## MnV$_{2}$Se$_{4}$S$_{2}$ (space group R3m)
r2SCAN+rVV10 results
mean on-site interatomic force constant (IFC) for Mn: 159 N/m
mean on-site interatomic force constant (IFC) for V: 215 N/m
mean on-site interatomic force constant (IFC) for Se: 140 N/m
mean on-site interatomic force constant (IFC) for S: 96 N/m

## Sc4Zr3O12 (space group P1)
r²SCAN results
remark: signs depend on the cell's orientation
second harmonic generation (SHG) coefficient d$_{22}$: -0.44 pm/V
second harmonic generation (SHG) coefficient d$_{23}$: 0.37 pm/V
second harmonic generation (SHG) coefficient d$_{11}$: -0.27 pm/V
second harmonic generation (SHG) coefficient d$_{16}$: 0.09 pm/V
second harmonic generation (SHG) coefficient d$_{31}$: 0.09 pm/V
second harmonic generation (SHG) coefficient d$_{13}$: -0.06 pm/V

## Ba$_{3}$V$_{2}$S$_{8}$ (space group R$\bar{3}$m)
r2SCAN+rVV10 results
volume: 25.8 A^3/atom

## La4PdO7 (space group C2/m), electrons
HSE06+SOC results
Seebeck coefficient S at T = 300 K and doping concentration 1e+18 cm⁻³: -545 μV/K
Seebeck coefficient S at T = 300 K and doping concentration 1e+19 cm⁻³: -348 μV/K
Seebeck coefficient S at T = 300 K and doping concentration 1e+20 cm⁻³: -161 μV/K
Seebeck coefficient S at T = 300 K and doping concentration 1e+21 cm⁻³: -36 μV/K

## barium ditelluride (space group Pnma)
HSE06+SOC results
intrinsic Seebeck coefficient at 600 K: -173 μV/K
intrinsic Seebeck coefficient at 900 K: -140 μV/K

## ordered Hg$_{0.2}$Cd$_{0.8}$O (space group C2/m)
r²SCAN results
√⟨u_a²⟩ of O at 298 K: 0.100 angstrom
u$_{rms}$(O) along b at 298 K: 0.104 angstrom
O c-axis RMS displacement at 298 K: 0.099 angstrom

## Ca$_{2}$AlF$_{7}$ (space group Pnma)
r²SCAN results
theoretical minimum direct band gap: 8.17 eV

## RhSeF (space group P3m1), at 600 K
r2SCAN+rVV10 results
force from third-order IFCs as % of that from second-order IFCs at classical thermal displacements: 22
percentage of the inverse lifetime of heat-carrying phonons due to four-phonon collisions: 9
100 × κ$_{C}$/(κ$_{P}$ + κ$_{C}$): 1